r2SCAN predicts that Ta migration by the interstitial mechanism in ZrC (Fm-3m) has a tantalum Bader net charge in the minimum-energy state of 1.34 e, a magnetic moment of the tantalum atom in the minimum-energy configuration of 0 μ_B, a ground-state relaxation volume of 28.2 Å3, a shortest Ta-C distance in the lowest-energy state of 2.03 Å and a shortest Ta-Zr distance in the lowest-energy state of 2.51 Å.

RPBE//rev-vdW-DF2 gives the Ni(cyclo[CCHCHCHCH])(NO) fragment on NiAl(100) with Al termination (remark: the same calculation in rev-vdW-DF2 missed its lab check; an adsorbate's ring lies on the surface, and has nearly left its metal; some starts fell apart, so it may be short-lived) a formation energy referenced to solid Ni and gas-phase CH4, NH3, H2O and H2 of 7.61 eV.

binary-encounter-Bethe (BEB) theory on G0W0 levels//ωB97X-D3(BJ) predicts that gaseous Zn(OEt) (name: ethoxozinc) (remark: not checked against measurements) has an electron-impact total ionization cross section (TICS) at 70 eV of 10.9 Å², an electron-impact total ionization cross section (TICS) at 100 eV of 10.9 Å², an electron-impact total ionization cross section (TICS) at 200 eV of 9.22 Å², an electron-impact total ionization cross section (TICS) at 500 eV of 5.88 Å² and an electron-impact total ionization cross section (TICS) at 1000 eV of 3.73 Å².

LAK on r2SCAN geometries gives a Zn atom (bonded to 4 O; 2.96 Å from the defect) at interstitial H (charge +1; as a hydroxyl; nearest metals Zn at 2.4 Å, In at 2.6 Å, In at 2.7 Å, Zn at 2.9 Å and Zn at 3.0 Å) in amorphous In-Ga-Zn oxide (In:Ga:Zn = 1:1:2) (remark: such values missed their lab check; a learned potential made the glass) a C_Q(⁶⁷Zn) of 41.3 MHz.

ωB97X-D3(BJ) gives the gas-phase protolysis Ti(N(CH3)2)3Cp + CH3OH → Ti(N(CH3)2)3(CH3O) + CpH a reacting Ti-C bond length in reactant 1 of 2.39 Å, a Ti–C Mayer bond order in the first reactant (reacting bond) of 1.74, a Ti Hirshfeld charge (first reactant) of 0.44 e, a second reactant's reacting H–O bond length of 0.96 Å and a second-reactant Mayer bond order for the H–O bond that undergoes reaction of 0.98.

r2SCAN on r2SCAN+rVV10 geometries gives the 180° DW on (010) in o-Hf0.964Si0.036O2 (Pca21) (with the tetragonal pattern reversed and the polar layers in register, which is locally Pbca, one random arrangement of 168 sites) (remark: not checked against measurements; a lower form on the path isn't counted) a domain wall formation energy (DWE) of -3 mJ/m².

optB88-vdW//rev-vdW-DF2 gives Al(C2H5)3 adsorbed on the N(CH3)2-precovered (3.4 nm⁻²), Al/Sc-terminated Al3Sc(111) surface (1.16 nm² cell) (remark: the same calculation in rev-vdW-DF2 missed its lab check on clean surfaces; it binds differently on the clean surface) a shift in adsorption energy vs. the clean surface (positive if weaker) of 0.70 eV.

ωB97M-V/C-PCM//B3LYP-D4 with no outer waters gives the complexation reaction [Pb(H2O)6]²⁺ + Br⁻ → [PbBr(H2O)4]⁺ + 2 H2O in water (remark: the same calculation in ωB97M-V/SMD missed its lab check) a log10 of the complex formation constant at 25 °C of 7.3.

r2SCAN gives the F-43m GaP host with tellurium incorporated at 3.12% of the phosphorus lattice positions (7.7×10²⁰ cm⁻³) (periodic array of neutral dopants, at the undoped r2SCAN lattice, no spin-orbit coupling) (remark: the same calculation in HSE06 missed its lab check) a computed change in E_g on adding as many electrons to the undoped host in jellium of -0.009 eV.

r2SCAN predicts that interstitial Ga diffusion in Nb2N (niobium nitride) (P-31m, no. 162) has a gallium Bader net charge in the minimum-energy state of -1.07 e, a magnetic moment of the gallium atom in the minimum-energy configuration of 0 μ_B, a ground-state relaxation volume of 18.4 Å3, a shortest Ga-Nb distance in the lowest-energy state of 2.38 Å and a shortest Ga-N distance in the lowest-energy state of 2.74 Å.

binary-encounter-Bethe (BEB) theory on G0W0 levels//ωB97X-D3(BJ) gives gaseous GeOBr (name: bromooxogermanium) (remark: not checked against measurements) an electron-impact total ionization cross section (TICS) at 100 eV of 8.58 Å², an electron-impact total ionization cross section (TICS) at 200 eV of 6.66 Å², an electron-impact total ionization cross section (TICS) at 500 eV of 3.84 Å² and an electron-impact total ionization cross section (TICS) at 1000 eV of 2.31 Å².

harmonic transition-state theory on optB88-vdW//rev-vdW-DF2 predicts that the elementary step RuF5* → RuF4* + F* on RuSi(110) (CsCl structure, Ru/Si termination) precovered with 4.1 I nm⁻² (0.97 nm² cell) (remark: the same calculation in rev-vdW-DF2 missed its lab check on clean surfaces' barriers; the surface itself rearranges; an adsorbed state may be short-lived; it may split as it lands; the layer rearranges into a higher form than its reference, and a lower one may exist; no saddle, as the path falls straight to the products; may be too fast, as any rise to the separated fragments isn't counted) has a log10 of the rate constant of the forward reaction in s⁻¹ at 200 °C of 13.0, a log10 of the rate constant of the forward reaction in s⁻¹ at 300 °C of 13.1 and a log10 of the rate constant of the forward reaction in s⁻¹ at 400 °C of 13.1.